{"formula": "scandium titanium tantalum oxide (ScTiTaO6)", "sg": "P42nm, no. 102", "xc": "r²SCAN", "ab-plane effective electron mass [m_e]": 3.8, "electron effective mass along c [m_e]": 1.4}
{"formula": "rubidium yttrium cadmium chloride (RbYCdCl6)", "sg": "P-31c, no. 163", "xc": "r²SCAN+rVV10", "electric field gradient Vzz at Rb [×10²¹ V/m²]": -1.00, "asymmetry parameter of the electric field gradient at Rb": 0.00, "absolute value of the nuclear quadrupole coupling constant of rubidium [MHz]": 3.23, "highest pure quadrupole resonance frequency of rubidium [MHz]": 1.61, "electric field gradient Vzz at Y [×10²¹ V/m²]": 0.008, "asymmetry parameter of the electric field gradient at Y": 0.00}